First-principles data

carbon (C) in No. 227, Co at a substitutional site (Co_C), charge -2, spin 3/2, about Td symmetry, nucleus: C with 4 C at 1.54 to 1.56 Å, 2.95 Å from the atom with the most spin, mean of 12 alike by DD-PBE0 on HSE06 geometries → isotropic ¹³C hyperfine coupling a 2.36 MHz, axial ¹³C hyperfine coupling b (A∥ = a + 2b) 0.52 MHz, net spin on the atom (in its Voronoi cell) 0.010 electrons
4H-silicon carbide, N–Ti defect pair (N_i–Ti_Si), 4H polytype, charge +2, spin 1/2, on the quasi-cubic site of Si, about Cs symmetry, nucleus: C with 4 Si at 1.84 to 1.89 Å, 3.76 Å from the atom with the most spin, mean of 2 alike by PBEsol on HSE06 geometries → isotropic ¹³C hyperfine coupling a 9.13 MHz, axial ¹³C hyperfine coupling b (A∥ = a + 2b) 2.51 MHz, net spin on the atom (in its Voronoi cell) 0.022 electrons